DFT results

Y6Zn5Ga (space group Cmmm) was studied in r2SCAN, where its plasma frequency ω_p equals 3.34 eV, its RMS Fermi velocity equals 3.33 ×10⁵ m/s, its ρλ equals 16.6 ×10⁻¹⁶ Ω m², its lowest plasma frequency ω_p equals 3.21 eV, its maximum plasma energy ħω_p equals 3.49 eV and its product of bulk resistivity and mean free path (ρ_0λ) along the optimal axis equals 15.3 ×10⁻¹⁶ Ω m².
Within r2SCAN, Nb14S5 (space group Pnma) is found to have a plasma frequency ω_p of 1.27 eV, an RMS Fermi velocity of 1.43 ×10⁵ m/s, a ρλ of 47.4 ×10⁻¹⁶ Ω m², a lowest plasma frequency ω_p of 1.25 eV, a maximum plasma energy ħω_p of 1.33 eV and a product of bulk resistivity and mean free path (ρ_0λ) along the optimal axis of 42.8 ×10⁻¹⁶ Ω m².